DFT results

At the r²SCAN level, Ag3IrCl6F2 (C2/m) shows an Ag 4d PDOS at EF (states/eV/Ag atom) of 0.57, an Ir 5d PDOS at EF (states/eV/Ir atom) of 1.76, a Cl 3p PDOS at EF (states/eV/Cl atom) of 0.34 and a F 2p PDOS at EF (states/eV/F atom) of 0.31. According to r²SCAN, MgPd5Zn6 (Immm) has a Pd 4d PDOS at EF (states/eV/Pd atom) of 0.23 and a Zn 3d PDOS at EF (states/eV/Zn atom) of 0.007. According to r²SCAN, Ba3Ge5 (Cmcm) has a Ba 5d PDOS at EF (states/eV/Ba atom) of 0.53, a Ge 4s PDOS at EF (states/eV/Ge atom) of 0.015 and a Ge 4p PDOS at EF (states/eV/Ge atom) of 0.33. According to r²SCAN, ZrCoGa5 (P4/mmm) has a Zr 4d PDOS at EF (states/eV/Zr atom) of 0.54, a Co 3d PDOS at EF (states/eV/Co atom) of 0.55, a Ga 4s PDOS at EF (states/eV/Ga atom) of 0.044 and a Ga 4p PDOS at EF (states/eV/Ga atom) of 0.16. According to r²SCAN, HfZrFeIr (F-43m) has a Hf 5d PDOS at EF (states/eV/Hf atom) of 0.33, a Zr 4d PDOS at EF (states/eV/Zr atom) of 0.40, a Fe 3d PDOS at EF (states/eV/Fe atom) of 0.29 and an Ir 5d PDOS at EF (states/eV/Ir atom) of 0.20. At the r²SCAN level, Sr10Ge6F (I-42m) shows a Sr 4d PDOS at EF (states/eV/Sr atom) of 0.32, a Ge 4s PDOS at EF (states/eV/Ge atom) of 0.004, a Ge 4p PDOS at EF (states/eV/Ge atom) of 0.78 and a F 2p PDOS at EF (states/eV/F atom) of 0.008. At the r²SCAN level, U3Fe2Si7 (Cmmm) shows a U 6d PDOS at EF (states/eV/U atom) of 0.22, a U 5f PDOS at EF (states/eV/U atom) of 0.86, a Fe 3d PDOS at EF (states/eV/Fe atom) of 0.45 and a Si 3p PDOS at EF (states/eV/Si atom) of 0.070. According to r²SCAN, CoNi (Cm) has a Co 3d PDOS at EF (states/eV/Co atom) of 0.79 and a Ni 3d PDOS at EF (states/eV/Ni atom) of 0.68. According to r²SCAN, Sc4AgAuGa2 (R-3m) has a Sc 3d PDOS at EF (states/eV/Sc atom) of 0.81, an Ag 4d PDOS at EF (states/eV/Ag atom) of 0.086, an Au 5d PDOS at EF (states/eV/Au atom) of 0.096, a Ga 4s PDOS at EF (states/eV/Ga atom) of 0.013 and a Ga 4p PDOS at EF (states/eV/Ga atom) of 0.16. According to r²SCAN, Sc6BiAs3P2 (C2/m) has a Sc 3d PDOS at EF (states/eV/Sc atom) of 0.18, a Bi 6s PDOS at EF (states/eV/Bi atom) of 0.001, a Bi 6p PDOS at EF (states/eV/Bi atom) of 0.19, an As 4s PDOS at EF (states/eV/As atom) of 0.001, an As 4p PDOS at EF (states/eV/As atom) of 0.079 and a P 3p PDOS at EF (states/eV/P atom) of 0.060. At the r²SCAN level, Mn4Rh5Zn (P4/mmm) shows a Mn 3d PDOS at EF (states/eV/Mn atom) of 0.53, a Rh 4d PDOS at EF (states/eV/Rh atom) of 0.79 and a Zn 3d PDOS at EF (states/eV/Zn atom) of 0.020. At the r²SCAN level, MnNi9Sb2 (P4/mmm) shows a Mn 3d PDOS at EF (states/eV/Mn atom) of 0.10, a Ni 3d PDOS at EF (states/eV/Ni atom) of 0.54, a Sb 5s PDOS at EF (states/eV/Sb atom) of 0.015 and a Sb 5p PDOS at EF (states/eV/Sb atom) of 0.25. At the r²SCAN level, LiMg3Ag (Cmcm) shows an Ag 4d PDOS at EF (states/eV/Ag atom) of 0.022. According to r²SCAN, Y4Cu2AgAl (R-3m) has an Y 4d PDOS at EF (states/eV/Y atom) of 0.84, a Cu 3d PDOS at EF (states/eV/Cu atom) of 0.12, an Ag 4d PDOS at EF (states/eV/Ag atom) of 0.039 and an Al 3p PDOS at EF (states/eV/Al atom) of 0.46. At the r²SCAN level, MgZrRhGa (F-43m) shows a Zr 4d PDOS at EF (states/eV/Zr atom) of 1.06, a Rh 4d PDOS at EF (states/eV/Rh atom) of 0.58, a Ga 4s PDOS at EF (states/eV/Ga atom) of 0.042 and a Ga 4p PDOS at EF (states/eV/Ga atom) of 0.23. According to r2SCAN+rVV10, La5Si5I3 (C2/m) has a La 5d PDOS at EF (states/eV/La atom) of 0.53, a La 4f PDOS at EF (states/eV/La atom) of 0.090, a Si 3p PDOS at EF (states/eV/Si atom) of 0.18 and an I 5p PDOS at EF (states/eV/I atom) of 0.033. According to r²SCAN, MnV3S8 (P63mc) has a Mn 3d PDOS at EF (states/eV/Mn atom) of 0.055, a V 3d PDOS at EF (states/eV/V atom) of 0.24 and a S 3p PDOS at EF (states/eV/S atom) of 0.080. According to r²SCAN, Ta6CrRh (I4/mmm) has a Ta 5d PDOS at EF (states/eV/Ta atom) of 0.48, a Cr 3d PDOS at EF (states/eV/Cr atom) of 0.66 and a Rh 4d PDOS at EF (states/eV/Rh atom) of 0.43. At the r²SCAN level, CoPt3Cu2 (Cmmm) shows a Co 3d PDOS at EF (states/eV/Co atom) of 0.61, a Pt 5d PDOS at EF (states/eV/Pt atom) of 0.33 and a Cu 3d PDOS at EF (states/eV/Cu atom) of 0.19. According to r²SCAN, BaZnAm2S5 (I4/mcm) has a Ba 5d PDOS at EF (states/eV/Ba atom) of 0.043, a Zn 3d PDOS at EF (states/eV/Zn atom) of 0.013, an Am 6d PDOS at EF (states/eV/Am atom) of 0.057, an Am 5f PDOS at EF (states/eV/Am atom) of 1.88 and a S 3p PDOS at EF (states/eV/S atom) of 0.31. According to r²SCAN, Cu3InSe4 (I-42m) has a Cu 3d PDOS at EF (states/eV/Cu atom) of 0.72, an In 5s PDOS at EF (states/eV/In atom) of 0.018, an In 5p PDOS at EF (states/eV/In atom) of 0.087 and a Se 4p PDOS at EF (states/eV/Se atom) of 0.82. According to r²SCAN, Hf3Ni7As4 (C2/m) has a Hf 5d PDOS at EF (states/eV/Hf atom) of 0.44, a Ni 3d PDOS at EF (states/eV/Ni atom) of 0.50, an As 4s PDOS at EF (states/eV/As atom) of 0.023 and an As 4p PDOS at EF (states/eV/As atom) of 0.17. At the r²SCAN level, CaCoPtGe2 (I-4m2) shows a Ca 3d PDOS at EF (states/eV/Ca atom) of 0.23, a Co 3d PDOS at EF (states/eV/Co atom) of 0.56, a Pt 5d PDOS at EF (states/eV/Pt atom) of 0.20, a Ge 4s PDOS at EF (states/eV/Ge atom) of 0.031 and a Ge 4p PDOS at EF (states/eV/Ge atom) of 0.26. According to r²SCAN, Ag5Au6Sn (Immm) has an Ag 4d PDOS at EF (states/eV/Ag atom) of 0.047, an Au 5d PDOS at EF (states/eV/Au atom) of 0.086, a Sn 5s PDOS at EF (states/eV/Sn atom) of 0.10 and a Sn 5p PDOS at EF (states/eV/Sn atom) of 0.60.